Calculated properties

According to PBE, Cd2S5SeTe2Zn6 (space group Cmm2, #35) ((001) plane strained biaxially by +1%) has a cell volume per atom of 24.4 Å³ per atom.

According to PBE, Co3Cu2 (space group P3m1, #156) ((0001) plane strained biaxially by +2%) has a density of electronic states g(E) within roughly 0.2 eV on either side of the Fermi level of 0.845 states/eV per atom, a spin polarisation near the Fermi level of -60.35 %, a largest local magnetic moment (spin contribution) of 1.650 Bohr magnetons and an avg. in-plane stress (+ = tension) of 6.666 GPa.

According to EAM (force field), NiCu7 (space group Fm-3m) (remark: without LO-TO splitting) has a highest-frequency Γ mode without LO–TO splitting of 266 1/cm.

At the MACE-MPA-0 (machine-learned potential) level, AsRbSeZn2 (space group I-4m2, #119) shows an enthalpy of formation of -0.46 eV/atom.

At the LAK level, BaHf2O6Sr (space group Fm-3m, #225) shows a mh* (harmonic average over directions) of 1.272 m_0.

According to SevenNet-l3i5 (machine-learned potential), CdHg3Se6Zn2 (space group P3m1, #156) has a modulus of rigidity (Hill average) of 14.25 GPa, an isotropic Young's modulus in the Voigt–Reuss–Hill (VRH) scheme of 38.75 GPa, a stiffness matrix element C11 of 63.59 GPa, a stiffness matrix element C12 of 38.08 GPa, a stiffness matrix element C13 of 32.36 GPa and a stiffness matrix element C33 of 82.35 GPa.

At the optB88-vdW level, Ru2S7Sr3 (space group C2/m, #12) (remark: doubtful: it includes the strain energy of another functional's geometry) shows an enthalpy of formation of -1.31 eV/atom.

According to MACE-MPA-0 (machine-learned potential), Fe4Ni7Pt5 (space group P-4m2, #115) (shear strain of +1.5% between the [100] and [001] directions) has a total energy per atom referenced to zero strain of 1.087 meV/atom and a τ of 1.801 GPa.

At the PBE level, GeN8Si4Zr (space group Pm, #6) shows a lowest zone-center optical phonon frequency (negative if imaginary) of 77.49 1/cm, a ⟨ε∞⟩ of 5.111 and a mean long-wavelength refractive index of 2.261.

According to PBE, GeSi (space group Pmma, #51) (shear strain of +1.8% between the [010] and [100] directions) has a lowest zone-center optical phonon frequency (negative if imaginary) of 99.19 1/cm.

According to PBE, CuSi2Zr (space group P4/nmm, #129) (under biaxial strain of -3% in the (001) plane, other dimensions fixed) (remark: without LO-TO splitting) has a highest-frequency Γ mode without LO–TO splitting of 386 1/cm.

At the PBE level, CMoV (space group P3m1, #156) ((11-20) plane strained biaxially by +0.5%) shows a cell length a of 2.992 Å, a cell length c of 4.599 Å, a D_calc of 7.430 g/cm3, an average nearest-neighbor distance of 2.057 Å, a shortest V–X distance (X in the first shell) of 2.029 Å and a first-shell V bond distance (max.) of 2.036 Å.

At the PBE level, Ruddlesden–Popper Ba3O7Sn2 shows a calculated VBM–CBM gap of 1.66 eV.

At the PBEsol level, Au4P3Pb2Sb (space group Cm, #8) shows an enthalpy of formation of -0.03 eV/atom.

At the PBE level, FeGaLi2V (space group Cmce, #64) shows a cell length a of 5.323 Å, a b lattice parameter of 18.05 Å and a cell length c of 6.712 Å.

According to r²SCAN+rVV10, GaInSSe (space group P-6m2, #187) has a mh* (harmonic average over directions) of 0.487 m_0.